{"formula": "amorphous HfO2 with 6.7 OH/nm²", "case": "reaction Hhfac → hfac* + H* (by O-H scission; Hhfac = hexafluoroacetylacetone (enol)), slab cell with a surface area of 1.19 nm²", "xc": "optB88-vdW//r2SCAN+rVV10", "remark": "not checked against measurements; one patch of a glass that a learned potential made", "reaction energy with the products still adsorbed, referenced to the separated reactants [eV]": -1.78}
{"formula": "amorphous In-Ga-Zn-O (In:Ga:Zn = 2:1:2)", "case": "O atom (bonded to 3 In and 1 Ga; 2.99 Å from the defect) at an O vacancy holding one H (charge -1; as H on metal; the missing O was bonded to 1 In, 1 Ga and 1 Zn; nearest metals Ga at 1.9 Å, Zn at 1.9 Å, In at 2.2 Å, In at 3.5 Å and Ga at 3.5 Å)", "xc": "r2SCAN", "remark": "such values missed their lab check; a learned potential made the glass; it may ionize in a larger cell; metals trap two of the electrons, and in HSE06 such forms are almost never as stable as charge +1", "C_Q(¹⁷O) [MHz]": 2.83, "EFG asymmetry parameter η": 0.69}
{"formula": "CHC* -> C2* + H* on RhSi(011) with the MnP structure, Si-terminated, in the b < a < c setting", "xc": "rev-vdW-DF2", "remark": "not checked against measurements", "energy change of the surface reaction, each species adsorbed on its own [eV]": 0.90}
{"formula": "a-InGaZnO4 obtained at a quenching rate of 3 K ps⁻¹", "case": "Ga atom (neighbours O at 1.81, 1.93, 1.97, 1.98 and 2.00 Å; nearest metal Zn at 3.09 Å; 3.71 Å from the defect) at interstitial H (charge +1; as a hydroxyl; nearest metals Zn at 2.4 Å, Zn at 2.5 Å, In at 2.7 Å, Ga at 2.7 Å and Zn at 2.8 Å)", "xc": "LAK on r2SCAN geometries", "remark": "such values missed their lab check; a learned potential made the glass; includes a lasting rearrangement of the glass", "C_Q (e²qQ/h) of ⁷¹Ga [MHz]": -3.3, "EFG asymmetry parameter η": 0.84}
{"formula": "dissociation of adsorbed CH3CH2C(O)CHCCC into adsorbed CH3CHC(O)CHCCC and H on Ir(211)", "xc": "harmonic transition-state theory on rev-vdW-DF2", "remark": "this method missed its lab check on barriers", "lg(k_fwd/s⁻¹) at 200 °C": 6.6, "lg(k_fwd/s⁻¹) at 300 °C": 7.6, "lg(k_fwd/s⁻¹) at 400 °C": 8.3, "log10 of the reverse rate constant in s⁻¹ at 300 °C, per site at unit coverages": 2.7}
{"formula": "P-3m1 Pt2Al3(01-12) with 8.0 O atoms per nm², deposited at random and annealed", "case": "2-sample average, 151 Å² lateral cell", "xc": "r2SCAN", "mean Al-O bond length at the interface with the substrate, added-atom bonds only [Å]": 1.77, "mean Pt-O bond length at the interface with the substrate, added-atom bonds only [Å]": 2.28}
{"formula": "gaseous SF⁻", "case": "singlet, anion of: sulfur monofluoride", "xc": "ωB97X-D3(BJ)", "net atomic charge of sulfur in the Hirshfeld scheme [e]": -0.71, "net atomic charge of fluorine in the Hirshfeld scheme [e]": -0.29}
{"formula": "Σ33 (714)[11-2] symmetric tilt grain boundary in CsCl-type IrAl", "xc": "r2SCAN + Landauer transport", "remark": "this method missed its lab check on pure metals' clean boundaries; may not be converged", "specific resistance [fΩ m²]": 7.55, "mean probability of electron backscattering at the interface [%]": 70.1, "Landauer conductance per unit cross-sectional area [×10¹⁵ S/m²]": 0.09296}